When BaSb2O6 in Pbam, no. 55 is calculated with HSE06, the crystallographic density D_x is 6.467 g/cm³, the average nearest-neighbor distance ⟨d_NN⟩ is 2.042 Å, the a is 6.069 Å, the b lattice parameter is 10.33 Å, the length of lattice vector c is 3.906 Å and the avg. NN distance at the Sb site (6 neighbors) is 1.983 Å.

We ran SCAN+rVV10 on HfPbSe3Te in P3m1 (+0.8% biaxial strain in the (0001) plane) and found that its theoretical band gap E_g is 0.00 eV.